DFT results

HSE06 run on GeSb2Se2Te2, 2D sheet (remark: doubtful) finished: VBM depth below vacuum = 5.47 eV
AM05 run on Sb6STe8, 2D sheet, both in-plane lattice constants changed by +1.6% finished: VBM depth below vacuum = 5.05 eV
PBE+D3(BJ) run on GaSe (gallium(II) selenide), 2D sheet, using the GaTe cell parameters finished: VBM depth below vacuum = 5.60 eV
PBE+D3(BJ) run on SnS (tin(II) sulfide), 2D sheet finished: VBM depth below vacuum = 4.60 eV
r2SCAN run on Hf2TiSnS8, 2D sheet, both in-plane lattice constants changed by +3.2% finished: VBM depth below vacuum = 6.85 eV
PBEsol run on Mo2SeTe3, 2D sheet, -0.5% uniaxial strain along the shortest lattice vector (remark: doubtful) finished: VBM depth below vacuum = 5.13 eV
HSE06@PBE run on YLuCl6, sheet finished: VBM depth below vacuum = 9.35 eV
r2SCAN run on TiSnS4, sheet, +1.2% biaxial strain in its plane finished: VBM depth below vacuum = 6.84 eV
HSE06@PBE run on Tl2Se, sheet finished: VBM depth below vacuum = 4.60 eV
HSE06 run on Hf2TiS3Se3, sheet, +1% biaxial strain in its plane (remark: doubtful) finished: VBM depth below vacuum = 6.23 eV
rSCAN run on PbGeAs2, 2D sheet (remark: doubtful) finished: VBM depth below vacuum = 4.23 eV
HSE06@PBE run on GaS (gallium(II) sulfide), 2D sheet, using the GaSe cell parameters finished: VBM depth below vacuum = 6.55 eV
PBE+D4 run on BiSbTe3, sheet, +1.5% uniaxial strain in its plane, at right angles to a shortest lattice vector finished: VBM depth below vacuum = 5.14 eV
PBEsol run on ZrHf2S6, sheet finished: VBM depth below vacuum = 6.33 eV
rSCAN run on W2SSe3, 2D sheet (remark: doubtful) finished: VBM depth below vacuum = 5.63 eV
LDA run on SnSSe, 2D sheet, using the PtSSe cell parameters (remark: doubtful) finished: VBM depth below vacuum = 6.11 eV
LDA run on SnBiSbTe4, 2D sheet, +1% in-plane uniaxial strain perpendicular to the shortest lattice vector finished: VBM depth below vacuum = 5.32 eV
PBEsol run on Pt2SSe3, sheet, +1.2% biaxial strain in its plane (remark: doubtful) finished: VBM depth below vacuum = 5.93 eV
PBEsol run on PtSe2 (platinum diselenide), 2D sheet, +1% in-plane uniaxial strain perpendicular to the shortest lattice vector finished: VBM depth below vacuum = 5.71 eV
PBEsol run on HfPt3Se8, 2D sheet finished: VBM depth below vacuum = 5.24 eV
PBE run on ScSbTe3, 2D sheet finished: VBM depth below vacuum = 5.29 eV
PBEsol run on SnS2 (tin(IV) sulfide), 2D sheet finished: VBM depth below vacuum = 6.73 eV
PBE run on SnGeSe2, sheet, +3.2% uniaxial strain in its plane, at right angles to a shortest lattice vector, other dimensions held (remark: doubtful) finished: VBM depth below vacuum = 4.51 eV
PBE run on ZrSSe, 2D sheet, both in-plane lattice constants changed by +1% (remark: doubtful) finished: VBM depth below vacuum = 6.03 eV
PBE run on Zr2S3Se, sheet finished: VBM depth below vacuum = 6.08 eV
PBE run on Cs2O, sheet finished: VBM depth below vacuum = 1.74 eV
PBEsol run on Sn2SSe, 2D sheet finished: VBM depth below vacuum = 4.31 eV
HSE06 run on GeBi2S4, 2D sheet (remark: doubtful) finished: VBM depth below vacuum = 6.40 eV
HSE06@PBE run on Mg2SnBr6, 2D sheet, both in-plane lattice constants changed by -3% finished: VBM depth below vacuum = 6.73 eV
HSE06 run on Cu2WS4 (copper tungsten sulfide), 2D sheet finished: VBM depth below vacuum = 6.42 eV
HSE06@PBE run on BiSb3S6, 2D sheet finished: VBM depth below vacuum = 6.15 eV
PBEsol run on SnLaSbTe4, 2D sheet (remark: doubtful) finished: VBM depth below vacuum = 6.02 eV